DFT results

HZO in Pc, Sr substitutional on Hf paired with a W substitutional on Hf, polar orthorhombic phase, Hf and Zr in alternate (001) planes, charge +1, spin 1/2, about C1 symmetry, nucleus: Sr with 8 O at 2.31 to 3.04 Å, part of the defect, 2.32 Å from the atom with the most spin; HSE06 hybrid DFT (remark: this charge is never the stable one); ⁸⁷Sr quadrupole coupling e²Qq/h: 30.7 MHz; electric field gradient asymmetry parameter: 0.79; integrated spin magnetization in the atom's Voronoi volume: 0.021 electrons; spin-up minus spin-down s occupation in the atom's PAW sphere: 0.008 electrons; PAW-sphere p spin population of the atom: 0.013 electrons; integrated d spin density inside the atomic PAW sphere: 0.013 electrons